DFT results

compound & case & method & remark & result \\
\hline
Ni(111) (clean surface) & ordered monolayer of the phosphonic acid C18H39O3P (R-PO(OH)2 → RPO3H* + ½ H2, R = octadecyl), 3.85 molecules/nm², 1 per cell & optB88-vdW on rev-vdW-DF2 geometries & not checked against measurements & SAM formation energy per molecule vs the unfunctionalized surface and gas-phase precursor (negative if exothermic) -3.57 eV \\
bare RuAl(110) surface & ordered monolayer of the thiol C11H22S (R-SH → RS* + ½ H2, R = undec-10-enyl), 3.19 molecules/nm², 2 per cell & BEEF-vdW on rev-vdW-DF2 geometries & not checked against measurements; r2SCAN+rVV10's magnetism here may be an artefact & SAM formation energy per molecule vs the unfunctionalized surface and gas-phase precursor (negative if exothermic) -2.35 eV; bare-surface work function Φ_0 4.91 eV \\
bare wurtzite ZnO(10-10) & ordered monolayer of the carboxylic acid C13H23F3O2 (R-COOH → RCOO* + H*, R = 12,12,12-trifluorododecyl, H* on a surface anion), 2.39 molecules per nm², 2 per cell & r2SCAN+rVV10 on rev-vdW-DF2 geometries & not checked against measurements & SAM formation energy per molecule vs the unfunctionalized surface and gas-phase precursor (negative if exothermic) -3.42 eV \\
Cu(110) (clean surface) & ordered monolayer of the amine C10H6F17N (R-NH2 → RNH2*, R = 1H,1H,2H,2H-perfluorodecyl), 3.72 molecules/nm², 2 per cell & optB88-vdW on rev-vdW-DF2 geometries & not checked against measurements; a thicker slab binds a little more weakly & SAM formation energy per molecule vs the unfunctionalized surface and gas-phase precursor (negative if exothermic) -2.07 eV \\
bare GaN(10-10) surface & ordered monolayer of the phosphonic acid C11H25O4P (R-PO(OH)2 → RPO3H* + H*, R = 11-hydroxyundecyl, H* on a surface anion), 2.43 molecules/nm², 2 per cell & rev-vdW-DF2 & not checked against measurements; protons moved, so the layer isn't quite the equation's product & SAM formation energy per molecule vs the unfunctionalized surface and gas-phase precursor (negative if exothermic) -5.87 eV; area-normalised energy of reaction between the uncoated substrate and the vapour (negative when exothermic) -14.3 eV/nm² \\
bare TiC(100) & ordered monolayer of the phosphonic acid C4H11O3P (R-PO(OH)2 → RPO3H* + ½ H2, R = butyl), 4.29 molecules per nm², 2 per cell & rev-vdW-DF2 & not checked against measurements & SAM formation energy per molecule vs the unfunctionalized surface and gas-phase precursor (negative if exothermic) -2.03 eV; area-normalised energy of reaction between the uncoated substrate and the vapour (negative when exothermic) -8.7 eV/nm²; bare-surface work function Φ_0 4.69 eV \\
Ag(111) (clean surface) & ordered monolayer of the phosphonic acid C7H9O3P (R-PO(OH)2 → RPO3H* + ½ H2, R = benzyl), 3.97 molecules/nm², 2 per cell & r2SCAN+rVV10 on rev-vdW-DF2 geometries & not checked against measurements & SAM formation energy per molecule vs the unfunctionalized surface and gas-phase precursor (negative if exothermic) -1.76 eV; bare-surface work function Φ_0 4.55 eV \\
bare Ta(110) & ordered monolayer of the phosphonic acid C11H25O3P (R-PO(OH)2 → RPO3H* + ½ H2, R = undecyl), 4.35 molecules per nm², 1 per cell & rev-vdW-DF2 & not checked against measurements & SAM formation energy per molecule vs the unfunctionalized surface and gas-phase precursor (negative if exothermic) -3.89 eV; area-normalised energy of reaction between the uncoated substrate and the vapour (negative when exothermic) -16.9 eV/nm²; bare-surface work function Φ_0 4.98 eV \\
Rh(111) (clean surface) & ordered monolayer of the amine C18H39N (R-NH2 → RNH2*, R = octadecyl), 4.02 molecules/nm², 1 per cell & optB88-vdW on rev-vdW-DF2 geometries & not checked against measurements & SAM formation energy per molecule vs the unfunctionalized surface and gas-phase precursor (negative if exothermic) -3.23 eV \\
Pt(111) (clean surface) & ordered monolayer of the thiol C12H23F3S (R-SH → RS* + ½ H2, R = 12,12,12-trifluorododecyl), 4.28 molecules/nm², 2 per cell & BEEF-vdW on rev-vdW-DF2 geometries & not checked against measurements & SAM formation energy per molecule vs the unfunctionalized surface and gas-phase precursor (negative if exothermic) -1.91 eV; bare-surface work function Φ_0 5.92 eV \\
Ru(0001) (clean surface) & ordered monolayer of the carboxylic acid C7H5F9O2 (R-COOH → RCOO* + ½ H2, R = 1H,1H,2H,2H-perfluorohexyl), 2.65 molecules/nm², 1 per cell & optB88-vdW on rev-vdW-DF2 geometries & not checked against measurements & SAM formation energy per molecule vs the unfunctionalized surface and gas-phase precursor (negative if exothermic) -1.99 eV \\
OH-terminated α-Al2O3(0001) with a bridging OH density of 15.3 nm⁻² & ordered monolayer of the aminosilane C16H34F3NSi (O-H* + R-SiMe2(NMe2) → O-SiMe2R* + HNMe2, R = 12,12,12-trifluorododecyl), 2.04 molecules/nm², 2 per cell & BEEF-vdW on rev-vdW-DF2 geometries & not checked against measurements & SAM formation energy per molecule vs the unfunctionalized surface and gas-phase precursor (negative if exothermic) -0.85 eV \\
Al(111) (clean surface) & ordered monolayer of the carboxylic acid C13H23F3O2 (R-COOH → RCOO* + ½ H2, R = 12,12,12-trifluorododecyl), 4.84 molecules/nm², 1 per cell & BEEF-vdW on rev-vdW-DF2 geometries & not checked against measurements; a thicker slab binds a little more weakly & SAM formation energy per molecule vs the unfunctionalized surface and gas-phase precursor (negative if exothermic) -2.34 eV \\
α-quartz SiO2(10-10) with 7.6 vicinal silanols per nm² & ordered monolayer of the silanetriol C10H7F17O3Si (O-H* + R-Si(OH)3 → O-Si(OH)2R* + H2O, R = 1H,1H,2H,2H-perfluorodecyl), 2.55 molecules/nm², 2 per cell & BEEF-vdW on rev-vdW-DF2 geometries & not checked against measurements; the silanes aren't cross-linked & SAM formation energy per molecule vs the unfunctionalized surface and gas-phase precursor (negative if exothermic) -1.06 eV \\
clean anatase TiO2(101) surface & ordered monolayer of the carboxylic acid C12H24O3 (R-COOH → RCOO* + H*, R = 11-hydroxyundecyl, H* on a surface anion), 2.58 molecules/nm², 1 per cell & r2SCAN+rVV10 on rev-vdW-DF2 geometries & not checked against measurements & SAM formation energy per molecule vs the unfunctionalized surface and gas-phase precursor (negative if exothermic) -2.41 eV \\
bare MgO(100) surface & ordered monolayer of the alcohol C12H26O (R-OH → RO* + H*, R = dodecyl, H* on a surface anion), 3.79 molecules/nm², 1 per cell & r2SCAN+rVV10 on rev-vdW-DF2 geometries & not checked against measurements; protons moved, so the layer isn't quite the equation's product & SAM formation energy per molecule vs the unfunctionalized surface and gas-phase precursor (negative if exothermic) -1.69 eV \\
bare AlN(10-10) surface & ordered monolayer of the alcohol C18H38O (R-OH → RO* + H*, R = octadecyl, H* on a surface anion), 3.24 molecules/nm², 1 per cell & BEEF-vdW on rev-vdW-DF2 geometries & not checked against measurements & SAM formation energy per molecule vs the unfunctionalized surface and gas-phase precursor (negative if exothermic) -4.18 eV \\
Si(111), with one OH on each top Si atom & ordered monolayer of the silanetriol C10H7F17O3Si (O-H* + R-Si(OH)3 → O-Si(OH)2R* + H2O, R = 1H,1H,2H,2H-perfluorodecyl), 2.23 molecules/nm², 2 per cell & optB88-vdW on rev-vdW-DF2 geometries & not checked against measurements; the silanes aren't cross-linked & SAM formation energy per molecule vs the unfunctionalized surface and gas-phase precursor (negative if exothermic) -2.16 eV \\
bare TiN(100) surface & ordered monolayer of the phosphonic acid C11H26NO3P (R-PO(OH)2 → RPO3H* + ½ H2, R = 11-aminoundecyl), 3.74 molecules/nm², 1 per cell & rev-vdW-DF2 & not checked against measurements & SAM formation energy per molecule vs the unfunctionalized surface and gas-phase precursor (negative if exothermic) -4.00 eV; area-normalised energy of reaction between the uncoated substrate and the vapour (negative when exothermic) -14.9 eV/nm²; bare-surface work function Φ_0 3.20 eV \\
bare rutile GeO2(110) & ordered monolayer of the amine C6H7N (R-NH2 → RNH2*, R = phenyl), 3.74 molecules per nm², 2 per cell & optB88-vdW on rev-vdW-DF2 geometries & not checked against measurements; sensitive to the slab's thickness; not every molecule is bonded to the surface & SAM formation energy per molecule vs the unfunctionalized surface and gas-phase precursor (negative if exothermic) -1.82 eV \\
ZrO2(001) (monoclinic, clean surface) & ordered monolayer of the phosphonic acid C18H39O3P (R-PO(OH)2 → RPO3H* + H*, R = octadecyl, H* on a surface anion), 3.73 molecules/nm², 1 per cell & rev-vdW-DF2 & not checked against measurements; the surface may rebuild to a lower form; includes a rearrangement of the surface & SAM formation energy per molecule vs the unfunctionalized surface and gas-phase precursor (negative if exothermic) -4.68 eV; area-normalised energy of reaction between the uncoated substrate and the vapour (negative when exothermic) -17.4 eV/nm² \\
bare tetragonal SrTiO3(001), SrO-ended & ordered monolayer of the thiol C12H26S (R-SH → RS* + H*, R = dodecyl, H* on a surface anion), 3.3 molecules/nm², 1 per cell & optB88-vdW on rev-vdW-DF2 geometries & not checked against measurements & SAM formation energy per molecule vs the unfunctionalized surface and gas-phase precursor (negative if exothermic) -2.67 eV \\
Ir(111) (clean surface) & ordered monolayer of the sulfonic acid C6H6O3S (R-SO3H → RSO3* + ½ H2, R = phenyl), 3.93 molecules/nm², 2 per cell & rev-vdW-DF2 & not checked against measurements; a thicker slab probably binds a little more strongly & SAM formation energy per molecule vs the unfunctionalized surface and gas-phase precursor (negative if exothermic) -1.17 eV; area-normalised energy of reaction between the uncoated substrate and the vapour (negative when exothermic) -4.6 eV/nm² \\
bare NiAl(110) surface & ordered monolayer of the alkyne C20H38 (R-C≡CH → RCC* + ½ H2, R = octadecyl), 3.46 molecules/nm², 2 per cell & BEEF-vdW on rev-vdW-DF2 geometries & not checked against measurements & SAM formation energy per molecule vs the unfunctionalized surface and gas-phase precursor (negative if exothermic) -1.82 eV; bare-surface work function Φ_0 4.91 eV \\